First-principles data

Formula & System & Functional & Remark & Bond length Sb-N [Å] & Bond length Sb-S [Å] & Bond length Sb-O (to the surface) [Å] & Height above the adsorbate-free surface's top heavy atom [Å] \\
\hline
OH-terminated α-cristobalite SiO2(101) bearing 4.9 single Si–OH groups per square nanometer & Sb atom (in C2H7NSSb; bonded to N and S, and to O of the surface) of the adsorbed product of the step O-Sb(NMe2)2* + H2S → O-Sb(NMe2)(SH)* + HNMe2 (earlier: Sb(NMe2)3 binds at O-H and loses NMe2 as HNMe2), adsorbed at an areal density of 0.61/nm² & r2SCAN+rVV10 & the product may have lower forms & 2.07 & 2.44 & 1.97 & 1.4 \\